1. beryllium grain-boundary diffusion along the CSL Σ5 (310)[001] symmetric tilt boundary in face-centred cubic rhodium: DFT (PBEsol) (remark: the same calculation in r2SCAN missed its lab check) ΔE_seg (reference: most stable solute site in bulk Rh, negative = segregation favored) -0.97 eV
2. Sc atom migration along the coincidence-matched Rh(111)/TiN(111) heterointerface with Ti-terminated TiN, matched at 16:13 surface cells, rotated by 13.9°, TiN strained by -0.4% and -0.4%: DFT (r2SCAN) (remark: this method missed its lab check; an idealized interface; metastable, as the host can rebuild around the defect) ΔE_seg (reference: most stable solute site in bulk Rh, negative = segregation favored) 0.00 eV
3. Cu diffusion along the coincidence interface of Rh(111) with Al-terminated α-Al2O3(0001), matched at 3:1 surface cells, rotated by 30°, Al2O3 strained by -2.2% and -2.2%: DFT (r2SCAN) (remark: this method missed its lab check; an idealized interface; the cell's two interfaces act on each other across the thin layer) ΔE_seg (reference: most stable solute site in bulk Rh, negative = segregation favored) -0.25 eV